When Ti₃AgS₆ (space group P3̄1c) is calculated with r²SCAN, the mean density of states in a window of roughly ±0.4 eV centred on E_F is 0.459 states/eV per atom.
We ran r²SCAN on a (112̄0) slab of RbLiPbCl₆ (space group P312) (9.9 Å thin film) and found that its electron affinity χ is 6.30 eV.
We ran GGA-PBEsol on ordered AlAs₀.₆₂₅Sb₀.₃₇₅ (space group P1) and found that its calculated widest gap in the density of states around E_F is 0.873 eV and its calculated gap between the highest occupied and lowest unoccupied levels is 0.873 eV.
We ran HSE on neutral V_S in ordered Mg₀.₅Cd₀.₅S₀.₅Te₀.₅ (space group I2₁2₁2₁) (cell size N_atoms = 32) and found that its calculated widest gap in the density of states around E_F is 1.841 eV and its calculated gap between the highest occupied and lowest unoccupied levels is 1.841 eV.
When a (110) slab of Mg₃Y₄Ru₂ (space group P2/m) (13.6 Å thin film) is calculated with SG4, the mean density of states in a window of roughly ±0.2 eV centred on E_F is 0.810 states/eV per atom.
We ran LAK on neutral Ga_P (site 6 of 6) in ordered Ga₀.₅Al₀.₅P₀.₇₅As₀.₂₅ (space group P1) (cell size N_atoms = 32) (remark: doubtful: the moment doesn't fit the electron count, so bands are partly filled on this k-mesh) and found that its calculated widest gap in the density of states around E_F is 0.838 eV and its calculated gap between the highest occupied and lowest unoccupied levels is 0.000 eV.
We ran r²SCAN+D3(BJ) on Sc_Ti (site 2 of 2) in ordered Hf₀.₅Ti₀.₅S₀.₂₅Se₁.₇₅ (space group P3m1) (25% Sc-doped) and found that its a is 3.661 Å, its c-axis length is 24.18 Å, its ⟨d⟩ from the doped site to its 6 NNs is 2.649 Å and its lattice volume change on a per-atom basis is 0.801 %.
When the (110) surface of Mn4Co3Ni (space group P4/mmm) (6.0 Å film) is calculated with r²SCAN, the net spin moment is 2.62 μB per atom.